DFT results

DFT-PBEsol run on wurtzite ZnO (space group P63mc), Co on Zn's site, neutral, 3 unpaired electrons finished: Co–O distance to the 4 nearest O neighbors = 1.96 angstrom